Computed values

When In2Ga2Al3As7 (R3m) is calculated with r2SCAN, the hole eff. mass (directional harmonic avg.) is 0.178 m₀. When InPS (C2/m) is calculated with r2SCAN+D3(BJ) (remark: doubtful), the hole eff. mass (directional harmonic avg.) is 1.162 m₀.